Simulation summary

Q: What does HSE06 give for tetragonal BaCa2Ti2O7 (I4/mmm)?
A: The calculated bandgap is 3.25 eV.

Task: estimate the r2SCAN+rVV10 result for BaPtBiSb (Cmcm).
Answer: enthalpy of formation -0.84 eV/atom

Q: What does r2SCAN+U give for triclinic Tb5V2O12 (P-1)?
A: The total mag. moment w/o 4f contribution is 0.00 μB per formula unit.

Q: What does r2SCAN give for monoclinic Pd7Bi2Te2 (C2/m)?
A: The total DOS at the Fermi energy calculated with SOC is 0.28 per eV per atom.